Computed values

We ran r2SCAN meta-GGA on a (011) slab of CdAg2SiTe3Se [P1, #1] and found that its surface energy γ is 0.3 J/m².
We ran r2SCAN meta-GGA on a (20-21) slab of Zn6Au4Ba [P-6m2, #187] and found that its surface energy γ is 0.8 J/m².
We ran r2SCAN meta-GGA on a (112) slab of CuNbSi2 [P4/nmm, #129] and found that its surface energy γ is 2.0 J/m².
We ran r2SCAN meta-GGA on a (103) slab of Pd2CeAs2 [I4/mmm, #139] and found that its surface energy γ is 0.7 J/m².
When the (21-31) surface of Co4AlSi3 [R3] is calculated with r2SCAN meta-GGA, the surface energy γ is 2.3 J/m².
We ran r²SCAN+rVV10 on a (010) slab of CaBaSb4 [Pm, #6] and found that its surface energy γ is 0.7 J/m².
We ran r²SCAN+U on a (311) slab of murdochite-type MnNi6O8 (remark: may be polar) and found that its surface energy γ is 1.9 J/m².
We ran r²SCAN+rVV10 on a (100) slab of luzonite-type GaIn3As4 [P-43m, #215] and found that its surface energy γ is 0.9 J/m².
We ran r²SCAN+rVV10 on a (10-1) slab of In7LaSe20 [Cm, #8] and found that its surface energy γ is 0.2 J/m².
We ran r2SCAN meta-GGA on a (0001) slab of PtMg2Si [P63/mmc, #194] and found that its surface energy γ is 0.9 J/m².
When a (10-17) slab of ilmenite-type MgGeO3 is calculated with r2SCAN meta-GGA, the surface energy γ is 1.3 J/m².
When a (110) slab of Al16Co7Hf6 [Fm-3m, #225] is calculated with r2SCAN meta-GGA, the surface energy γ is 2.1 J/m².
When a (20-3) slab of Cd2Cu2Ba2S5 [C2/m, #12] is calculated with r²SCAN+rVV10, the surface energy γ is 0.6 J/m².
We ran r2SCAN meta-GGA on a (10-12) slab of AlV4C3 MAX phase and found that its surface energy γ is 2.4 J/m².
When the (10-11) surface of CaHf3N4 [P63/mmc] is calculated with r2SCAN meta-GGA, the surface energy γ is 2.0 J/m².
When a (21-30) slab of Ta2MgN3 [P63/mcm, #193] is calculated with r2SCAN meta-GGA, the surface energy γ is 2.5 J/m².